crystal & case & functional & remark & result \\
\hline
low quartz (SiO$_2$) & Ag substitutional on Si ($\mathrm{Ag_{Si}}$), charge -2, spin 1/2, about C2 symmetry, nucleus: O with 1 Si at 1.56 Å and 1 Ag at 1.99 Å, 1.99 Å from the atom with the most spin, mean of 2 alike & r²SCAN on HSE06 geometries & the sign means little, as η is near 1 & quadrupole coupling eQVzz/h of ¹⁷O -3.36 MHz \\
monoclinic HfO$_2$ & W substitutional on Hf ($\mathrm{W_{Hf}}$), charge -2, spin 1, about C1 symmetry, nucleus: O with 3 Hf at 2.06 to 2.13 Å, 2.8 Å from the atom with the most spin & r²SCAN on HSE06 geometries & this charge is never the stable one & quadrupole coupling eQVzz/h of ¹⁷O 0.88 MHz; net spin on the atom (in its Voronoi cell) 0.034 electrons \\